At the r2SCAN level, PdSe (P6₃/mmc) shows an upper edge of the occupied d band of -1.32 eV.